| Formula | Space group | System | Functional | DOS within ~0.2 eV of EF [states/eV per atom] |
|---|---|---|---|---|
| CrB-type calcium monosilicide | Cmcm | (001) face, 3.9-Å-thick slab | PBE | 1.236 |
| Pd2CaSi2 | I4/mmm | - | LDA | 0.504 |
| Pt3Se4Te2 | C2/m | (010) face, 7.7-Å-thick slab | LDA | 0.511 |
| Ru | - | (111) film, about 11 Å thick, with Cu for the outermost Ru | r²SCAN | 0.874 |